First-principles data

- missing O atom near the interface of amorphous La2O3 with amorphous HfO2, 3.5 Å into the amorphous La2O3 from interface 2, at a site bonded to 4 La: HISS (remark: one site in one model; shallow levels aren't counted; a nearby site is lower; a lower state of another sort isn't counted; includes a wider rearrangement of the stack; a lower structure may be missing) lowest-formation-energy charge state with the Fermi level at the valence band edge of amorphous La2O3 2 e, charge state of lowest formation energy at the conduction band minimum of amorphous La2O3 0.00 e